DFT results

Ca2YSnN (P4/mmm) by DFT-r2SCAN -> mean Bader effective charge Q_B of Ca 1.35 e, mean Bader effective charge Q_B of Y 1.71 e, mean Bader effective charge Q_B of Sn -2.37 e, mean Bader effective charge Q_B of N -2.03 e
Ag8Mg3 (C2/m, No. 12) by DFT-r2SCAN -> mean Bader effective charge Q_B of Mg 1.56 e, mean Bader effective charge Q_B of Ag -0.59 e
SrRhPdP2 (I-4m2) by DFT-r2SCAN -> mean Bader effective charge Q_B of Sr 1.38 e, mean Bader effective charge Q_B of Rh -0.24 e, mean Bader effective charge Q_B of Pd -0.21 e, mean Bader effective charge Q_B of P -0.46 e
MnSrF4 (Cmc21, No. 36) by r2SCAN+U -> mean Bader effective charge Q_B of Sr 1.74 e, mean Bader effective charge Q_B of Mn 1.64 e, mean Bader effective charge Q_B of F -0.85 e
La(H2PO2)3·H2O (P-1, No. 2) by r2SCAN+rVV10 -> mean Bader effective charge Q_B of La 2.36 e, mean Bader effective charge Q_B of H -0.27 e, mean Bader effective charge Q_B of P 3.44 e, mean Bader effective charge Q_B of O -1.50 e
InAu2Mg7 (I4/mmm, No. 139) by DFT-r2SCAN -> mean Bader effective charge Q_B of Mg 1.44 e, mean Bader effective charge Q_B of Au -3.49 e, mean Bader effective charge Q_B of In -3.09 e
cubic Laves phase Fe2Pr by DFT-r2SCAN -> mean Bader effective charge Q_B of Pr 1.05 e, mean Bader effective charge Q_B of Fe -0.53 e
CrMn (Pm-3m) by DFT-r2SCAN -> mean Bader effective charge Q_B of Cr 0.15 e, mean Bader effective charge Q_B of Mn -0.15 e